Q: What does PBE+D3(BJ) give for Nb1 S3 Se5 W3 (Cm) (-1.5% [001] uniaxial strain)?
A: The lattice parameter a is 25.61 Å, the b-axis lattice constant is 3.278 Å, the c-axis length is 5.571 Å, the crystal density is 8.245 g/cm^3, the average nearest-neighbor distance is 2.463 Å and the shortest S nearest-neighbour distance is 2.401 Å.